PdSi, (100) film, about 11 Å thick, with Ge for the outermost Si; DFT (PBE); theoretical band gap Eg 0.0 eV
TiNbSiGe (No. 8), (010) surface, film 5.4 angstroms in thickness; DFT (PBE); WF 4.2 eV
tantalum niobium selenide TaNb2Se6 (No. 12), isolated sheet, 1 monolayer; PBE+D3(BJ); WF 4.9 eV
aluminum gallium phosphide AlGa5P6 (No. 8), (010) surface, film 17.5 angstroms in thickness; DFT (PBE); mean nearest-neighbour (NN) spacing 2.369 Å; distance between the top and bottom atomic planes of the slab 15.98 Å; minimum interatomic distance 2.340 Å
palladium platinum arsenide PdPtAs4 (No. 14); optB88-vdW; DOS within ~0.4 eV of EF 0.168 states/eV per atom
ordered Hf0.5Ti0.5O2 (No. 30); DFT (PBE); maximum zone-centre vibrational frequency of the computational cell 783.9 cm⁻¹
TiSiO4 (Cmmm), (010) surface, 12.7 Å film; rSCAN; ionization potential 8.1 eV
TaWO4 (Cmmm), (010) surface, 10.7 Å film; DFT (PBE); DOS within ~0.2 eV of EF 0.497 states/eV per atom
HfZrTa2Se8, sheet; DFT (r2SCAN); ΔEf -1.2 eV/atom
ZnO, (10-10) film, about 14 Å thick, with Mg for the outermost Zn; DFT (PBE); E_vac − E_CBM 4.0 eV
hexagonal zinc(II) selenide, (10-10) surface, film 6.9 angstroms in thickness; PBE+D3(BJ); ionization potential 5.7 eV; vs measured: ZnSe (F-43m): ionisation energy = 6.82 eV (vacuum-cleaved surface)
barium lanthanum tantalum oxide Ba2LaTaO6 (No. 12); DFT (PBEsol); ΔEf -3.2 eV/atom
In2Ga4Se3S3 (No. 8); DFT (LDA) (remark: doubtful: it includes the strain energy of another functional's geometry); ΔEf -0.6 eV/atom
Hf3Ru3BiAsP (No. 174); PET-OMat-S (machine-learned potential); V/N 17 Å^3/atom
KLaAl8 (C2/m); PET-OMat-S (machine-learned potential); frequency of the lowest Γ-point optical mode (negative values denote imaginary frequencies) 77.57 cm⁻¹
SnC3Si8 (Cm); DFT (PBEsol); empirical-model Hv 13.05 GPa; longitudinal wave speed cL in a polycrystal 8.449 km/s; polycrystalline transverse sound velocity 5.050 km/s; Debye characteristic temperature from elastic data 667.4 K
AsSbSeTe2 (No. 160), isolated sheet, 1 monolayer; HSE06@PBE; ionization potential 5.0 eV
SrI2 (Pnma), (100) surface, 18.9 Å film; PBE+D4; E_vac − E_CBM 2.4 eV
Y2AlSnSi2 (C2/m), (010) surface, 6.2 Å film; DFT (PBE); WF 3.7 eV
GeSi2N4 (P21/m), neutral N interstitial, 28-atom cell; hybrid DFT (HSE06); theoretical HOMO-LUMO energy gap ΔEHL 2.876 eV; net spin magnetisation per cell 1 Bohr magnetons; largest single-site spin moment (m_max) 0.589 Bohr magnetons
Cd-In compound CdIn3 (No. 194), (0001) surface, film 5.4 angstroms in thickness; PET-OMat-S (machine-learned potential); surface energy σ 0.3 J/m2
α-AgF2 (Pbca), sheet, 1 layer; PBE+D3(BJ); ΔEf -1.0 eV/atom
geikielite (MgTiO3) (R-3), (0001) surface, 9.2 Å film; PET-OMAD-S (machine-learned potential); surface energy σ 1.1 J/m2
ordered InSe0.5S0.5 (No. 160); PBE+D3(BJ); lattice constant a 3.949 Å; c-axis lattice parameter 24.43 Å; density ρ 5.143 g/cm³; mean nearest-neighbour (NN) spacing 2.592 Å; average spacing between neighboring layers 8.145 Å
ordered InTe0.75S0.25 (No. 6); PBE+D3(BJ); polycrystalline shear modulus in the Voigt-Reuss-Hill approximation 13.42 GPa; E_Hill 33.83 GPa; maximum zone-centre vibrational frequency of the computational cell 255.3 cm⁻¹; VRH Poisson's ratio 0.261
ordered Ga0.75Al0.25P0.25As0.75 (No. 8), (010) surface, film 6.0 angstroms in thickness; DFT (r2SCAN); surface energy σ 0.8 J/m2
Mn-Fe-Co compound MnFe2Co (No. 99); DFT (r2SCAN); net spin moment 2.5 μB per atom
ordered Zr0.5Ti0.5O2 (No. 11); LDA+U; V/N 19 Å^3/atom
ordered LiTa0.5Nb0.5O3 (No. 5); SevenNet-0 (machine-learned potential); ΔEf -2.6 eV/atom
orthorhombic platinum silicide (No. 62), (100) surface, film 8.4 angstroms in thickness; PET-OMAD-S (machine-learned potential); surface energy σ 1.7 J/m2
ordered W0.5Mo0.5Se0.5S0.5Te (No. 156), V_Mo^{0} (next to 3 Se and 3 Te), relative to the pure elements, supercell of 36 atoms; DFT (PBE) (remark: doubtful: it includes the strain energy of another functional's geometry); defect formation energy 3.6 eV
Na2HCl (R-3m), (11-20) surface, 7.4 Å film; PET-MAD-S 1.6 (machine-learned potential); surface energy σ 0.4 J/m2